formula	space group	functional	result
Ba3Mn3N5	P-1, No. 2	r²SCAN shifted to the HSE06 gap	refractive index at long wavelengths 3.42; electronic permittivity 11.7; refractive index at 589 nm 3.56; birefringence at long wavelengths 0.941; birefringence at 589 nm 0.825; onset of direct absorption at 1 per μm 1.15 eV
Ca2MnTiO6	I4/m	r²SCAN+U shifted to the HSE06 gap	refractive index at long wavelengths 2.34; electronic permittivity 5.47; refractive index at 589 nm 2.47; birefringence at long wavelengths 0.020; birefringence at 589 nm 0.043; Abbe number 13
EuBr3·6H2O	P2/c, No. 13	r²SCAN+rVV10 shifted to the HSE06 gap	refractive index at long wavelengths 1.69; electronic permittivity 2.86; refractive index at 589 nm 1.92; birefringence at long wavelengths 0.068; birefringence at 589 nm 0.265; onset of direct absorption at 1 per μm 2.20 eV
K4W2OCl10	I4/mmm, No. 139	r²SCAN+U+rVV10 shifted to the HSE06 gap	refractive index at long wavelengths 2.02; electronic permittivity 4.09; birefringence at long wavelengths 0.624; birefringence at 589 nm 0.605; onset of direct absorption at 1 per μm 1.81 eV; calculated onset above band gap 0.00 eV
Cs3Br3F	C2/m, No. 12	r²SCAN+rVV10 shifted to the HSE06 gap	refractive index at long wavelengths 1.74; electronic permittivity 3.01; refractive index at 589 nm 1.95; birefringence at long wavelengths 0.292; birefringence at 589 nm 0.628; onset of direct absorption at 1 per μm 2.39 eV
NaSm(SeO3)(SeO4)	P21/c, No. 14	r²SCAN shifted to the HSE06 gap	refractive index at long wavelengths 1.80; electronic permittivity 3.24; refractive index at 589 nm 1.83; birefringence at long wavelengths 0.109; birefringence at 589 nm 0.116; Abbe number 45
C9H10N2O5	P-1, No. 2	r²SCAN+rVV10 shifted to the HSE06 gap	refractive index at long wavelengths 1.70; electronic permittivity 2.90; refractive index at 589 nm 1.74; birefringence at long wavelengths 0.291; birefringence at 589 nm 0.320; Abbe number 30
LiMg2ScSe4	P2/m, No. 10	r²SCAN shifted to the HSE06 gap	refractive index at long wavelengths 2.55; electronic permittivity 6.50; refractive index at 589 nm 2.78; birefringence at long wavelengths 0.109; birefringence at 589 nm 0.158; onset of direct absorption at 1 per μm 2.24 eV